Simulation summary

We ran DFT-r2SCAN on a H–Si defect pair (H_i–Si_As) in GaAs (gallium arsenide) (charge 0) (remark: such values missed their lab check; one k-point can split like atoms by about 0.3 eV) and found that its initial-state As 3d BE shift vs. the perfect crystal (avg. of 2 atoms, 3.7 Å from defect center) is 0.12 eV, its initial-state As 3d core-level binding energy shift relative to the pristine crystal for an atom 3.8 Å from the defect center is 0.13 eV, its initial-state As 3d BE shift vs. the perfect crystal (avg. of 4 atoms, 4.0 Å from defect center) is -0.03 eV and its initial-state As 3d BE shift vs. the perfect crystal (avg. of 3 atoms, 4.4 Å from defect center) is -0.08 eV.
We ran DFT-r2SCAN on Ga on As's site in CuAu-I ordered InGaAs2 [P-4m2] (In and Ga in alternate (001) planes (the real alloy is mostly random), charge 0) (remark: such values missed their lab check; one k-point can split like atoms by about 0.3 eV) and found that its initial-state ΔE_B(As 3d) w.r.t. perfect crystal (avg. of 4 atoms at r = 3.9 Å from defect center, lower-valued of 2 site types at this r) is -0.09 eV, its initial-state As 3d core-level binding energy shift relative to the pristine crystal, averaged over 2 atoms at 3.9 Å from the defect center (higher value of 2 inequivalent site types at that distance) is 0.27 eV, its initial-state As 3d BE shift vs. the perfect crystal (avg. of 2 atoms, 4.2 Å from defect center) is -0.08 eV and its initial-state As 3d core-level binding energy shift relative to the pristine crystal for an atom 4.6 Å from the defect center is 0.00 eV.